bare Rh(111), band of the bend of OH bonded to three Rh (mixed with the antisymmetric Rh-O stretch of OH bonded to three Rh; 2 modes per cell) at the reacting site after the step H2O → OH* + H* (H2O dissociates at a bond to H), 1.0 nm² cell / r2SCAN+rVV10 (remark: such values missed their lab check in r2SCAN+rVV10; the product may have lower forms) / minimum harmonic wavenumber among the band's modes 492 cm-1 / maximum harmonic wavenumber among the band's modes 501 cm-1
OH-terminated m-HfO2(-111) (terminal OH: 2.3 nm⁻², bridging OH: 2.3 nm⁻²), Al atom (bonded to 3 N, and to O of the surface) of intact adsorbed Al(NMe2)3, coverage 0.76 per nm² / PBEsol ΔSCF on r2SCAN+rVV10 geometries (remark: its lab check passed, but had no case like this; its calibration, in a metal, may not carry over) / Al 2p3/2 binding energy (referenced to the vacuum level of the adsorbate-free surface, calibrated to one measured line) 78.14 eV
Ag_i in amorphous ZrSiO4, mean over cells' lowest sites / HSE06 on r2SCAN geometries (remark: not checked against measurements; a learned potential made the glass; a charge between them is left out, as it didn't stay on the guest) / (+1/−1) charge transition level above the VBM 4.51 eV
HfSiO4 in I41/amd, B on Si's site next to Y on Hf's site, charge -1, spin 1/2, about Cs symmetry, nucleus: O with 1 Si at 1.63 Å and 2 Hf at 2.12 to 2.24 Å, 4.56 Å from the atom with the most spin, mean of 2 alike / r2SCAN on HSE06 geometries (remark: in a test radical the isotropic part was over 25% off the all-electron value) / Fermi contact hyperfine coupling a_iso of ¹⁷O -3.44 MHz / electron–nuclear dipolar coupling constant T for ¹⁷O (A∥ = A_iso + 2T) -3.14 MHz
In2O3 in the amorphous phase, O atom (bonded to 4 In; 3.48 Å from the defect) at interstitial H (charge -1; as a hydroxyl; nearest metals In at 2.5 Å, In at 2.7 Å, In at 2.9 Å, In at 2.9 Å and In at 3.1 Å) / r2SCAN meta-GGA (remark: such values missed their lab check; a learned potential made the glass; the structure isn't a minimum in HSE06; it may ionize in a larger cell; metals trap two of the electrons, and in HSE06 such forms are almost never as stable as charge +1) / ¹⁷O quadrupole coupling constant (C_Q) 2.81 MHz / quadrupolar asymmetry parameter ηQ 0.89
otherwise bare Ge(001)-(2×1), reaction SH* → S* + H* (decomposition of an adsorbed fragment; the group's H moves to a surface Ge atom that is two bonds from its site, and its S atom bonds to a surface Ge atom that is bonded to its site) at the two atoms of one dimer (Ge-SH and Ge-H), 2.56 nm² cell / r2SCAN+rVV10 (remark: not checked against measurements) / ΔrE 0.00 eV
SiO2 (amorphous, 4.1 surface OH per nm²), surface O atom (bonded to Si, and to Ru of the adsorbate; 0.5 Å below the adsorbate-free surface's top heavy atom; one of 2 alike) beside the adsorbed product of the step O-H* + O-Ru(C5H5)* → (O)2Ru* + CpH (earlier: RuCp2 binds at O-H and loses Cp as CpH), coverage 0.69 per nm² / r2SCAN ΔSCF on r2SCAN+rVV10 geometries (remark: its lab check passed, but had no case like this; one small patch, and a learned potential made the glass; the surface is metastable, as it has a lower form; the product may have lower forms) / O 1s binding energy (referenced to the vacuum level of the adsorbate-free surface, calibrated to one measured line) 536.98 eV / O 1s BE shift from the substrate signal -1.22 eV / O 1s BE shift from the substrate line (initial-state part only) -0.51 eV / final-state contribution to the O 1s core-level shift relative to the substrate peak -0.71 eV
the gas-phase protolysis MoI4 + HCl → MoClI3 + HI / ωB97X-D3(BJ) / ΔS of reaction at 1 bar and 298 K 18.3 J/(mol K) / vibrational zero-point term in ΔrH -2.1 kJ mol⁻¹
CH2CCHCCH adsorbed on (110)-oriented, Al/Ir-terminated IrAl after predeposition of 11.7 Al atoms per nm², 1.02 nm² cell / r2SCAN+rVV10//rev-vdW-DF2 (remark: the same calculation in rev-vdW-DF2 missed its lab check on clean surfaces; the surface itself rearranges; an adsorbed state may be short-lived) / E_ads (negative if bound) -4.12 eV / change in adsorption energy relative to the clean surface (positive = weaker binding) -0.03 eV
MoC in P-6m2, Sn diffusing by the vacancy mechanism, on Mo's site, paired with a vacancy of Mo / r2SCAN meta-GGA / Bader atomic charge of tin in the transition-state configuration 1.47 e / magnetic moment of Sn at the transition state 0 μ_B / relaxation volume at the saddle point 5.4 Å3 / shortest Sn–C separation in the transition-state geometry 2.27 Å / shortest Sn–Mo separation in the transition-state geometry 2.82 Å
gas-phase dissociation InCpMe2 → InMe2 + Cp / CCSD(T)//ωB97X-D3(BJ) (remark: not checked against measurements) / ΔE_diss(0 K) 2.66 eV
interfacial N dangling bond backed by two Al and one Ga, with F added, in Si3N4 on the polar faces of Al0.25Ga0.75N, 1.0 Å into the Al0.25Ga0.75N from interface 2, the N face, (000-1), of Al0.25Ga0.75N against Si3N4 / HSE06 hybrid DFT (remark: one site in one model; a lower structure may be missing; the passivant doesn't stay bonded at the defect; the defect moves or rebonds away from this site; its depth differs with its charge; this method missed its lab check) / energy of the -1/-2 transition level relative to the valence-band edge of Al0.25Ga0.75N 2.04 eV
Ni_i in amorphous Y2Si2O7, charge +3, Fermi level at mid-gap, mean over cells' lowest sites / r2SCAN meta-GGA (remark: not checked against measurements; a learned potential made the glass) / solution energy relative to bulk Ni 3.72 eV / solution energy relative to a free Ni atom -0.87 eV
adsorbed NH2 on Mo(321) with preadsorbed Br at 6.3 atoms/nm², 1.11 nm² cell / RPBE//rev-vdW-DF2 (remark: the same calculation in rev-vdW-DF2 missed its lab check on clean surfaces) / ΔEf [NH3(g)/H2(g) reference] -0.61 eV / change in adsorption energy relative to the clean surface (positive = weaker binding) 0.70 eV
C vacancy with added 2 H near the interface of nitrided SiO2 on the polar faces of 4H-SiC, 3.8 Å into the 4H-SiC from interface 1, the Si face, (0001), of 4H-SiC against nitrided SiO2 / r2SCAN meta-GGA (remark: one site in one model; not checked against measurements) / binding energy (positive if bound) relative to 2 separate atoms of interstitial H 4.9 Å into the 4H-SiC (Fermi level at the VBM of 4H-SiC) 2.32 eV / binding energy (positive if bound) relative to 2 separate atoms of interstitial H 4.9 Å into the 4H-SiC (Fermi level at mid-gap of 4H-SiC) 4.92 eV / binding energy (positive if bound) relative to 2 separate atoms of interstitial H 4.9 Å into the 4H-SiC (Fermi level at the CBM of 4H-SiC) 1.78 eV
bulk AlSb (F-43m) in which 3.12% of the aluminum sites are occupied by tin (impurity density 5.4×10²⁰ cm⁻³), periodic array of neutral dopants, at the undoped r2SCAN+rVV10 lattice, no spin-orbit coupling / TASK on r2SCAN geometries (remark: not checked against measurements) / theoretical energy gap change due to doping, between the band edges of host character 0.014 eV
zinc-blende ZnSe in F-43m, N on Se's site, charge -1, no free-carrier scattering / HSE06 (partly with r2SCAN force constants) + T-matrix and Boltzmann transport (remark: the same calculation in r2SCAN missed its lab check on dopants that give free carriers; the defect's scattering is probably a little low) / lattice thermal conductivity at 300 K for a defect concentration of 1 × 10¹⁷ cm⁻³ 17.5 W/mK / phonon thermal conductivity at 300 K and a defect density of 1 × 10¹⁸ cm⁻³ 17.5 W/mK / lattice thermal conductivity (LTC) with 1 × 10^19 defects/cm^3 at T = 300 K 17.0 W/mK / lattice contribution to the thermal conductivity at 300 K with 1 × 10²⁰ defects per cm³ 14.0 W/mK / phonon thermal conductivity at 300 K and a defect density of 1 × 10²¹ cm⁻³ 7.81 W/mK
hydroxylated monoclinic ZrO2 (001) surface with 7.5 bridging OH/nm², after uptake of 0.9 HF/nm², reaction HF(g) → HF(surface, split or whole), 1.07 nm² cell / rev-vdW-DF2//r2SCAN+rVV10 (remark: not checked against measurements) / mean energy of reaction for building up this coverage from zero -1.34 eV
gaseous HfCl2(NH2)2, name: diamidodichlorohafnium / binary-encounter-Bethe (BEB) theory on G0W0 levels//ωB97X-D3(BJ) (remark: not checked against measurements) / total EI cross section (100 eV) 16.3 Å² / total EI cross section (200 eV) 12.8 Å² / total EI cross section (500 eV) 7.44 Å² / total EI cross section (1000 eV) 4.49 Å²
reaction Ni(Cp)* + H* → Ni* + CpH* on Al-terminated Ni2Al3(10-11) / harmonic transition-state theory on rev-vdW-DF2 (remark: this method missed its lab check on barriers; the saddle is only one stage's, and another may be higher; DFT didn't follow the whole path) / base-10 logarithm of the per-site forward rate constant in s⁻¹ at 200 °C and unit coverages -13.5 / base-10 logarithm of the per-site forward rate constant in s⁻¹ at 300 °C and unit coverages -9.4 / base-10 logarithm of the per-site forward rate constant in s⁻¹ at 400 °C and unit coverages -6.4 / log10 of the reverse rate constant in s⁻¹ at 300 °C, per site at unit coverages 0.0
dissociation of adsorbed Al(CH3)2Cl into adsorbed Al(CH3)2 and adsorbed Cl on the Al-terminated (110) surface of Al3Ta precovered with 8.6 Cl per nm², 1.4 nm² cell / rev-vdW-DF2 (remark: the layer has a lower arrangement that the search missed; the surface itself rearranges; the layer rearranges into a higher form than its reference, and a lower one may exist; may include a further rebuilding of the surface) / Al–Cl distance in the transition state, breaking bond 3.16 Å / ν_imag of the transition state (magnitude, slab frozen) 17 cm-1 / net QTAIM charge on the adsorbate in the transition state -0.59 e / zero-point energy contribution to the forward activation barrier -0.07 eV
InP, In-site Os, in its lowest form at each charge / HSE06 hybrid DFT / relaxation volume at charge +1, Fermi level at the top of the valence band -14.9 Å3 / relaxation volume (charge state +1, electron reservoir at the CBM) -0.8 Å3 / formation energy shift per percent of tensile biaxial (001) strain, q = +1, at EF = EV 60 meV/% / strain sensitivity of the charged-state formation energy at the VBM, q = +1, uniaxial tensile stress along [110], signed per unit tensile strain 30 meV/%
In-Ga-Zn oxide (amorphous, 2:3:1 metal atomic ratio), Zn atom (bonded to 4 O; 3.32 Å from the defect) at an O vacancy (charge +2; the missing O was bonded to 3 In; nearest metals In at 2.2 Å, In at 2.4 Å, In at 2.7 Å, Ga at 2.8 Å and Zn at 3.3 Å) / HSE06 on r2SCAN geometries (remark: such values missed their lab check; a learned potential made the glass; the sign means little, as η is near 1) / ⁶⁷Zn quadrupolar coupling constant C_Q 23.5 MHz
In-Zn-O in the amorphous phase (In:Zn at. ratio 1:5), Zn atom (bonded to 4 O; 3.92 Å from the defect) at an O vacancy (charge +2; the missing O was bonded to 1 In and 3 Zn; nearest metals Zn at 2.2 Å, In at 2.3 Å, Zn at 2.3 Å, Zn at 2.5 Å and Zn at 3.3 Å) / HSE06 on r2SCAN geometries (remark: such values missed their lab check; a learned potential made the glass) / ⁶⁷Zn quadrupolar coupling constant C_Q -10.8 MHz
bulk GaSb (F-43m) in which C substitutes for 6.25% of the Sb (N_C = 1.1×10²¹ cm⁻³), periodic array of neutral dopants, at the undoped r2SCAN+rVV10 lattice, no spin-orbit coupling / HSE06 on r2SCAN geometries (remark: not checked against measurements) / Fermi level depth below the valence band maximum (undoped host, rigid-band approximation, same hole concentration) 0.386 eV / N(EF) of the undoped host with rigid bands at the same hole concentration 4.7e+21 per eV per cm³
C2H4 adsorbed on the AlCl-precovered (5.9 nm⁻²), Al/Rh-terminated RhAl(110) surface, 1.01 nm² cell / rev-vdW-DF2 (remark: this method missed its lab check on clean surfaces) / E_ads (negative if bound) -0.59 eV / change in adsorption energy relative to the clean surface (positive = weaker binding) 0.51 eV
the intermediate in the aqueous cleavage of the Si-N bond of SiF3-NHSiH3 (a cluster model of silicon nitride) by water, no further explicit waters, etchant at 1 mol/L, associative path; at this point: adduct / B3LYP-D4/C-PCM / length of the Si–N bond to the leaving group 1.963 Å / new-bond length d(Si–O) 1.648 Å / entering group–reaction centre–leaving group bond angle 86 °
hcp Hf bicrystal boundary of symmetric tilt type, GB plane (30-34), tilt axis [1-210] / r2SCAN meta-GGA / min. Hf-Hf interatomic distance, d_min 2.84 Å
PtSe2 monolayer on a polar CuGaP2Se6 monolayer, √3×√3 on 1×1 cells, rotated by 30°, the polar layer strained to fit, the polar layer's dipole towards PtSe2, which lies on its side with the Cu / HSE06-D3(BJ) on r2SCAN+rVV10 geometries (remark: not checked against measurements) / electric potential of the vacuum above relative to the vacuum below 0.275 V
short-circuited W(110)/Pca2_1-Hf0.5Zr0.5O2(001)/W(110) heterostructure, 8 cation planes thick, ordered alloy, bcc W strained to fit the film, abrupt single-domain model, polarization counted from cubic fluorite, with Ti in place of the metal of the electrode's first plane at its top interface, polarized away from the top interface / r2SCAN+rVV10 (remark: not checked against measurements) / normalized out-of-plane polarization P/P_bulk in the middle of the film 114 %
bulk CdTe (F-43m) in which 1.56% of the cadmium sites are occupied by sodium (impurity density 2.3×10²⁰ cm⁻³), periodic array of neutral dopants, at the undoped r2SCAN+rVV10 lattice, no spin-orbit coupling / LAK on r2SCAN geometries (remark: not checked against measurements) / valence band maximum relative to the Fermi level in the undoped crystal with the same hole density and a uniform neutralising background 0.080 eV
BN in F-43m, complex formed by N-site C and B-site Be, charge -1, spin 1/2, about C3v symmetry, nucleus: N with 4 B at 1.55 to 1.59 Å, 2.45 Å from the atom with the most spin, mean of 3 alike / PBEsol on HSE06 geometries / isotropic hyperfine parameter A_iso of ¹⁴N 9.62 MHz / nitrogen-14 anisotropic hyperfine parameter (A∥ − a)/2 2.95 MHz / ¹⁴N NQCC 0.09 MHz / Voronoi atomic spin population ρ 0.049 electrons